[HSE06 + transition-state theory with r2SCAN prefactors] interstitial H in amorphous In-Ga oxide (In:Ga = 2:1), 180-atom sample no. 4 (remark: a learned potential made the glass; the activation energy is too high, to judge by measurements): Ea of defect diffusion in charge state +1, 100–400 °C = 1.09 eV, log₁₀(D₀ / cm² s⁻¹) for charge state +1, 100–400 °C = -2.5
[HSE06 + transition-state theory with r2SCAN prefactors] H interstitial in amorphous SnO2, sample #1, 156 atoms (remark: a learned potential made the glass; the activation energy is too high, to judge by measurements on In-Ga-Zn oxides): Ea of defect diffusion in charge state +1, 100–400 °C = 1.23 eV, log₁₀(D₀ / cm² s⁻¹) for charge state +1, 100–400 °C = -1.6
[HSE06 + transition-state theory with r2SCAN prefactors] interstitial H in amorphous In2O3 (in cells of 150 atoms), 150-atom sample no. 2 (remark: a learned potential made the glass; the activation energy is too high, to judge by measurements on In-Ga-Zn oxides): Ea of defect diffusion in charge state +1, 100–400 °C = 1.41 eV, log₁₀(D₀ / cm² s⁻¹) for charge state +1, 100–400 °C = -1.5
[DD-PBE0 + transition-state theory with r2SCAN prefactors] hydrogen interstitial (H_i) in amorphous In-Ti oxide with In:Ti = 5:1, sample #3, 155 atoms (remark: a learned potential made the glass; the activation energy is too high, to judge by measurements on In-Ga-Zn oxides): Ea of defect diffusion in charge state +1, 100–400 °C = 1.28 eV, log₁₀(D₀ / cm² s⁻¹) for charge state +1, 100–400 °C = -1.9